DFT results

When the Y_Sn defect in rutile tin(IV) oxide (charge +1, spin 1, about C2v symmetry, nucleus: Sn with 6 O at 2.04 to 2.08 Å, 4.76 Å from the atom with the most spin, mean of 4 alike) is calculated with r²SCAN on HSE06 geometries, the spin-up minus spin-down electron count in the atom's Voronoi cell is 0.000 electrons.
When the etch step (*Ge)2(*GeH)Ge• + CH3Cl(g) → (*Ge)2(*GeH)GeCl + CH3(g) (the dangling bond taking Cl from CH3Cl) on Ge(100)-2×1 with the dangling bond of every dimer atom saturated by one H (periodic slab with a lateral area of 1.28 nm²) is calculated with HSE06-D3(BJ)//r²SCAN+rVV10 with a ωB97M-V cluster correction (remark: r2SCAN+rVV10 missed its lab check on barriers; semilocal DFT tends to lower or remove radicals' barriers), the barrier height ΔE‡ above the adsorbed pre-reaction complex is 0.86 eV, the ETS (relative to separated reactants) is 0.58 eV, the activation energy of the reverse reaction starting from the adsorbed products is 0.64 eV and the effective activation energy Ea,eff (largest rise from any state to any subsequent state, desorption included) is 0.86 eV.
We ran transition-state theory on HSE06-D3(BJ)//r²SCAN+rVV10 on the reaction N-Zr(NEtMe)3* + N2H4 → N-Zr(NEtMe)2(NHNH2)* + HNEtMe (co-reactant's ligand exchange; following N-H* + Zr(NEtMe)4 → N-Zr(NEtMe)3* + HNEtMe; the grafted Zr is bonded to one NH and one NH2 of the surface) on β-Si₃N₄(0001) with respective NH₂ and NH surface densities of 6.0 and 6.0 nm⁻² (periodic cell with a 1.50 nm² cross section) (remark: r2SCAN+rVV10 missed its lab check on barriers) and found that its log10 of the first-order rate constant in s⁻¹ for barrier crossing from the adsorbed state at 100 °C is -2.7, its log10 of the first-order rate constant in s⁻¹ for barrier crossing from the adsorbed state at 200 °C is 0.6, its log10 of the first-order rate constant in s⁻¹ for barrier crossing from the adsorbed state at 300 °C is 2.8 and its log10 of the first-order rate constant in s⁻¹ for barrier crossing from the adsorbed state at 400 °C is 4.3.
When an O atom (bonded to 2 In and 1 Zn at 1.93 to 2.19 Å) in amorphous In-Zn-O with In:Zn = 1:1 (non-defective cell, melt-quench realization 6) is calculated with r²SCAN (remark: such values missed their lab check; a learned potential made the glass), the ¹⁷O QCC (C_Q) is 5.09 MHz and the asymmetry parameter η of the electric field gradient tensor is 0.23.
We ran rev-vdW-DF2 on adsorbed AlCl on the Al/Cu-terminated (001) facet of the η2 phase of CuAl (lattice parameters a > c > b) and found that its ΔE_ZPE,ads is 0.04 eV, its adsorption-induced work function change at a coverage of one adsorbate per 1.23 nm² is 0.23 eV and its highest harmonic wavenumber of the adsorbate is 320 cm⁻¹.
We ran PBEsol on r²SCAN+rVV10 geometries on a freestanding (112)-oriented tetragonal HfO₂ (P42/nmc) thin film with a thickness of 8 cation layers (indexing cell 3.6 Å × 3.6 Å × 5.2 Å, HF uptake of 1 per 36 Å² per side) (remark: not checked against measurements; the bare film is only metastable; it may have no barrier to the lower form; only metastable) and found that its ΔE_ads per HF vs. the bare slab (exothermic if negative) is -2.934 eV.
We ran r²SCAN molecular dynamics on one impact of a neutral 25 eV Ar atom on α-quartz SiO2(0001) with 9.7 geminal silanols per nm², after 9.7 exchanges per nm² of OH for Cl (incident along the normal, on a line that passes 1.93 Å from Cl 0.7 Å above the top and 0.54 Å from O 1.4 Å below the top, slab at 0 K, depths below the host's highest atom, negative above it) (remark: the total energy wasn't well conserved; one trajectory, not a mean) and found that its E_kin,slab(t = 1.2 fs) is 0.00 eV, its E_kin,slab(t = 7.1 fs) is 0.00 eV, its E_kin,slab(t = 13 fs) is 0.00 eV, its E_kin,slab(t = 19 fs) is 0.07 eV, its E_kin,slab(t = 25.1 fs) is 0.43 eV and its E_kin,slab(t = 31.4 fs) is 1.07 eV.
We ran ωB97M-V/SMD//B3LYP-D4 on TS3 (aq.) for breaking the Sn-O bond of cluster Sn(OH)-OSnOH (modelling SnO) with H₂O₂, its O-O bond intact (3 further explicit waters, etchant at 1 mol/L, a path on which the metal first binds the new group; at this point: Sn-O breaks and H transfer) and found that its Wiberg bond index (WBI) for the Sn-O bond to the departing group is 0.08, its intrinsic atomic orbital (IAO) charge on the Sn center is 1.14 e and its IAO charge on the leaving O is -0.89 e.